Computed values

## Sr4FeRuO8 [Cmmm, No. 65]
r2SCAN+U results
largest atomic moment: 3.94 μB
magnetisation: 0.00 T
lead of parallel spins over the best other order: -11 meV per magnetic atom

## Li4FeN2 [Immm, No. 71]
DFT (r2SCAN) results
largest atomic moment: 2.17 μB
magnetisation: 0.34 T
size of the spin polarisation at Fermi level: 75 %
lead of parallel spins over the best other order: 20 meV per magnetic atom

## Mn3Zn3GeAs2 [Amm2]
DFT (r2SCAN) results
largest atomic moment: 4.13 μB
magnetisation: 0.27 T
size of the spin polarisation at Fermi level: 31 %
lead of parallel spins over the best other order: -55 meV per magnetic atom

## LiV2F5 [I41/amd, No. 141]
r2SCAN+U results
largest atomic moment: 2.24 μB
magnetisation: 0.00 T
lead of parallel spins over the best other order: -53 meV per magnetic atom